Simulation summary

When TaSi2(10-10) (P6_422) grown on SiO2(01-11) (P3_221), coincidence cell 2 is calculated with r2SCAN+rVV10 (remark: this method failed a lab check: work of separation), the work of interfacial separation is 1.70 J m-2. When LaGaO3(100) (Pnma) grown on Cu2ZnGeS4(110) (I-42m), coincidence cell 2 is calculated with r2SCAN+rVV10, the work of interfacial separation is 0.790 J m-2, the shortest distance across the interface is 1.92 Å and the interface dipole (ID) is -0.308 eV. We ran r2SCAN+rVV10 on P63/mmc Sr(10-11) on C2/m MgMoO4(110) (remark: this method failed a lab check: work of separation) and found that its work of interfacial separation is 1.56 J m-2. When In(101) (I4/mmm) grown on ScPt3(100) (Pm-3m), coincidence cell 2 is calculated with r2SCAN+rVV10, the work of interfacial separation is 3.29 J m-2, the shortest distance across the interface is 2.68 Å and the work function difference (In minus ScPt3) is -1.31 eV. We ran r2SCAN+rVV10 on Mg2NF(101) (I4_1/amd) grown on ZrOS(110) (P2_13), coincidence cell 2 and found that its work of interfacial separation is 1.23 J m-2, its shortest distance across the interface is 2.04 Å and its interface dipole (ID) is -1.72 eV. When R-3 CaPdF6(01-12) on P-43m Cu3VSe4(110) is calculated with r2SCAN+rVV10, the work of interfacial separation is 0.605 J m-2, the shortest distance across the interface is 1.94 Å and the interface dipole (ID) is 1.81 eV. When K2S3(010) (Cmc2_1) grown on SrO(100) (Fm-3m) is calculated with r2SCAN+rVV10, the work of interfacial separation is 0.448 J m-2, the shortest distance across the interface is 2.69 Å and the interface dipole (ID) is -0.414 eV. When CdSe(110) (F-43m) grown on BaSnO3(110) (Pm-3m), coincidence cell 4 is calculated with r2SCAN+rVV10, the work of interfacial separation is 0.533 J m-2, the shortest distance across the interface is 1.79 Å and the interface dipole (ID) is -0.188 eV.